Simulation summary

At the r²SCAN level, a tetragonal Ag4Zr(110) slab (I4/m, No. 87) (4.6 Å thick film) shows a specific surface energy of 1.22 J m-2.